## Au<sub>8</sub>Ag<sub>2</sub>Cr (P-1, triclinic)
r2SCAN results
formation enthalpy: -0.06 eV per atom

## Zn<sub>5</sub>CuSc<sub>6</sub> (Cmmm, orthorhombic)
r2SCAN results
Drude plasma energy ħΩ_p: 4.38 eV
root-mean-square Fermi velocity: 4.29 ×10⁵ m/s
ρ<sub>0</sub> × λ: 11.4 ×10⁻¹⁶ Ω m²
plasma frequency along the direction where it is lowest: 4.20 eV
maximum plasma energy ħω_p: 4.56 eV
best-axis ρλ: 10.5 ×10⁻¹⁶ Ω m²

## In<sub>4</sub>Ca<sub>2</sub>SrBa (R-3m, rhombohedral)
r2SCAN results
Sr–In nearest-neighbor distance: 3.40 Å
Ca–In nearest-neighbor distance: 3.41 Å
Ba–In nearest-neighbor distance: 3.50 Å

## Al<sub>2</sub>Ag<sub>3</sub>Ca (P6/mmm, hexagonal)
r2SCAN results
V<sub>zz</sub> at the Ca nucleus: 1.04 ×10²¹ V/m²
η<sub>Q</sub>(Ca): 0.00
magnitude of C<sub>Q</sub>(Ca): 1.02 MHz
highest nuclear quadrupole resonance frequency of calcium: 0.219 MHz
V<sub>zz</sub> at the Ag nucleus: 3.81 ×10²¹ V/m²
η<sub>Q</sub>(Ag): 0.55

## Ca2Pt3Ge5 (Ibam)
r2SCAN results
Pt–Ge nearest-neighbor distance: 2.43 Å
Ca–Ge nearest-neighbor distance: 3.03 Å

## Y4GePSe2 (P2/m)
r2SCAN results
average Y Bader charge: 1.78 e
average Ge Bader charge: -2.12 e
average P Bader charge: -2.01 e
average Se Bader charge: -1.50 e

## Ta<sub>2</sub>CoSr<sub>3</sub>O<sub>9</sub> (P-3m1, trigonal)
r2SCAN+U results
magnitude of C<sub>Q</sub>(Ta): 194 MHz
highest nuclear quadrupole resonance frequency of tantalum: 41.6 MHz

## L12 MgAg3 (Pm-3m)
r2SCAN results
average QTAIM atomic volume of Mg: 6.2 Å^3
average QTAIM atomic volume of Ag: 21.2 Å^3

## TmNiO3 (Pnma)
r2SCAN+U results
Tm 5d PDOS at E<sub>F</sub> (states/eV/Tm atom): 0.014
Ni 3d PDOS at E<sub>F</sub> (states/eV/Ni atom): 0.19
O 2p PDOS at E<sub>F</sub> (states/eV/O atom): 0.13

## Co<sub>7</sub>O<sub>12</sub>As<sub>2</sub> (Imma, orthorhombic)
r2SCAN+U results
per-atom electron population of the occupied Co(3d) states: 7.2
occupied Co 3d band center relative to the valence band maximum: -2.85 eV
per-atom electron population of the occupied As(4s) states: 0.6
occupied As 4s band center relative to the valence band maximum: -10.48 eV
per-atom electron population of the occupied As(4p) states: 1.2
occupied As 4p band center relative to the valence band maximum: -6.74 eV

## C<sub>14</sub>H<sub>26</sub>AuF<sub>6</sub>N<sub>10</sub>Ni<sub>2</sub>O<sub>4</sub>P (P-1, triclinic)
r2SCAN+rVV10 shifted to the HSE06 gap results
optical absorption edge at 1 μm⁻¹ (direct transitions only): 3.84 eV
calculated absorption onset relative to the band gap: 0.00 eV
optical absorption edge at 10 μm⁻¹ (direct transitions only): 3.89 eV
absorption coefficient at 589 nm from direct transitions: 0.00 per μm
limiting efficiency of a 0.5-micrometre-thick solar cell based on the direct absorption spectrum: 0.2 %

## InAu<sub>6</sub>Hf (C2/m, monoclinic)
r2SCAN results
Im ε<sub>inter</sub> at ħω = 0.5 eV: 29
Im ε<sub>inter</sub> at ħω = 0.75 eV: 43
Im ε<sub>inter</sub> at ħω = 1 eV: 54
Im ε<sub>inter</sub> at ħω = 1.25 eV: 53
Im ε<sub>inter</sub> at ħω = 1.5 eV: 45
Im ε<sub>inter</sub> at ħω = 2 eV: 26

## Sc<sub>2</sub>SiP (Cmcm, orthorhombic)
r2SCAN results
CIELAB lightness: 72
CIELAB a*: -2
CIELAB yellow-blue coordinate b*: 0.00
CIELAB chroma: 2

## PbCa<sub>3</sub>Na<sub>2</sub>O<sub>6</sub> (C2/m, monoclinic)
r2SCAN results
Pb–O nearest-neighbor distance: 2.22 Å
Ca–O nearest-neighbor distance: 2.31 Å
Na–O nearest-neighbor distance: 2.43 Å

## ZrLiKSe<sub>3</sub> (P2<sub>1</sub>/m, monoclinic)
HSE06 results
calculated minimum direct band gap: 1.76 eV
calculated SOC-corrected band gap: 1.62 eV
calculated minimum direct band gap with spin-orbit coupling: 1.62 eV

## Al<sub>3</sub>Zn<sub>4</sub>CuY<sub>2</sub> (P-4m2, tetragonal)
r2SCAN results
per-atom electron population of the occupied Al(3p) states: 3.0
Al 3p-band center vs. E<sub>F</sub> (occupied states): -2.76 eV

## Ti4InC2As (P-6m2)
r2SCAN results
average Ti Bader charge: 1.54 e
average In Bader charge: -0.83 e
average C Bader charge: -2.08 e
average As Bader charge: -1.17 e

## Li<sub>2</sub>RbH<sub>3</sub> (I4/mmm, tetragonal)
r2SCAN shifted to the HSE06 gap results
static refractive index n(0): 1.74
high-frequency relative permittivity: 3.04
589 nm refractive index: 1.79
birefringence in the long-wavelength limit: 0.028
refractive-index anisotropy at 589 nm: 0.033
Abbe no.: 22

## Mg(H2PO4)2·2H2O (P21/c)
r2SCAN+rVV10 results
elastic stiffness constant C<sub>46</sub>: -3.3 GPa

## SnUS<sub>3</sub> (Pnma, orthorhombic)
r2SCAN+rVV10 results
size of the spin moment per uranium atom with spin-orbit interaction included: 1.76 μB
net spin moment with SOC: 1.88 μB per formula unit

## GaNi<sub>15</sub>Ge<sub>4</sub> (P4/mmm, tetragonal)
r2SCAN results
formation enthalpy: -0.25 eV per atom

## BiGa(SeO3)3 (P212121)
HSE06 results
calculated minimum direct band gap: 5.07 eV
calculated SOC-corrected band gap: 4.40 eV
calculated minimum direct band gap with spin-orbit coupling: 4.42 eV

## NbHfCe<sub>2</sub>N<sub>5</sub> (Cmc2<sub>1</sub>, orthorhombic)
r2SCAN results
DOS at E<sub>F</sub> with SOC: 0.20 per eV per atom

## K3Ag3Ta2S8 (C2/c)
r2SCAN with spin–orbit coupling results
energy separation of the spin-split valence bands: 0.00 meV
valence-band spin-splitting coefficient α: 0.00 eV Å
conduction band spin-splitting energy: 0.00 meV
conduction-band spin-splitting coefficient α: 0.00 eV Å

## MnTiC (P-62m, hexagonal)
r2SCAN results
Im ε<sub>inter</sub> at ħω = 0.5 eV: 32
Im ε<sub>inter</sub> at ħω = 0.75 eV: 22
Im ε<sub>inter</sub> at ħω = 1 eV: 22
Im ε<sub>inter</sub> at ħω = 1.25 eV: 16
Im ε<sub>inter</sub> at ħω = 1.5 eV: 29
Im ε<sub>inter</sub> at ħω = 2 eV: 31

## W<sub>2</sub>ZrO<sub>8</sub> (C2/m, monoclinic)
r2SCAN+rVV10 results
energy above the convex hull: 63 meV atom⁻¹
cohesive energy E<sub>c</sub>: 6.81 eV per atom
D<sub>calc</sub>: 6.20 g/cm3
formation energy with SOC: -2.661 eV per atom
expt.: W2ZrO8 (cubic, ordered, P213): density = 5.0345 g/cm³ (0.3 K)

## SnNbHf (I4mm, tetragonal)
r2SCAN results
bare Drude plasma energy: 2.26 eV
minimum Drude plasma frequency over polarization directions: 1.59 eV
lowest-energy plasmon: 17.88 eV
α<sub>s</sub> (opaque sample): 46 %
luminous transmittance of a 10 nm thick film: 20 %
spectral width of the hyperbolic regime: 0.00 eV

## TiZr<sub>3</sub>Hf (Cmcm, orthorhombic)
r2SCAN results
elastic stiffness constant C<sub>11</sub>: 156 GPa
elastic stiffness constant C<sub>12</sub>: 82.1 GPa
elastic stiffness constant C<sub>13</sub>: 62.2 GPa
elastic stiffness constant C<sub>22</sub>: 173 GPa
elastic stiffness constant C<sub>23</sub>: 47.0 GPa
elastic stiffness constant C<sub>33</sub>: 197 GPa

## Cs2PdClF3 (Amm2)
r2SCAN results
electron effective mass m<sub>e</sub>* along the c direction: 1.8 m_0
conduction-band effective mass along b: 2.9 m_0

## VMoRh6 (P-6m2)
r2SCAN results
Mo–Rh nearest-neighbor distance: 2.66 Å
V–Rh nearest-neighbor distance: 2.66 Å

## LaSc5In4 (P4/mmm)
r2SCAN results
compression modulus: 59 GPa

## Pd<sub>2</sub>LaSi<sub>3</sub> (I4/mmm, tetragonal)
r2SCAN results
Im ε<sub>inter</sub> at ħω = 0.5 eV: 51
Im ε<sub>inter</sub> at ħω = 0.75 eV: 40
Im ε<sub>inter</sub> at ħω = 1 eV: 33
Im ε<sub>inter</sub> at ħω = 1.25 eV: 22
Im ε<sub>inter</sub> at ħω = 1.5 eV: 17
Im ε<sub>inter</sub> at ħω = 2 eV: 14